Computed values

Pd4Se [Fdd2]
functional: r²SCAN
ρ_calc: 10.5 g cm⁻³
experimental value: Pd4Se (P-421c): density 10.74 g/cm³ (pycnometry)

SrInTaO5 [C2/c]
functional: r²SCAN
ρ_calc: 6.44 g cm⁻³